At the HSE level, Sc2CBr2 (space group P-3m1) shows a theoretical least direct gap of 2.01 eV and a theoretical band gap with spin-orbit coupling of 1.42 eV.
According to r²SCAN, ordered Hf0.2Ti0.8Zn (space group P4/mmm) has a shear modulus of 56.7 GPa, a Young's modulus of 146 GPa, a Poisson ratio of 0.29, a density of 7.37 g/cm³, a hydrostatic bulk modulus of 118 GPa and a universal anisotropy index of 3.3.
At the r²SCAN level, La2Mg6Ag (space group C2/m) shows an electrons outside the atoms per formula unit of 0.51.
According to r²SCAN, TiFeAs (space group P4/nmm) has a mean Bader basin volume (Ti) of 10.8 Å³, a mean Bader basin volume (Fe) of 11.7 Å³ and a mean Bader basin volume (As) of 20.5 Å³.